Simulation summary

When monoclinic Al2In2BP5(010) surface [Cm] (7.7 Å thick) is calculated with HSE06@PBE, the valence band maximum below the vacuum level is 5.86 eV.